zinc blende Al0.67Sc0.33N co-doped with 8.33% Ca and 8.33% Si on the cation sites, zero pressure, one Al24Sc16Si4Ca4N48 SQS by DFT-LDA (remark: the same calculation in HSE06 missed its lab check) -> calculated electronic band gap (counting any defect levels) 2.1 eV